Computed values

r2SCAN meta-GGA run on CdCs₂O₄Ti (space group I-4) finished: calculated band gap = 3.87 eV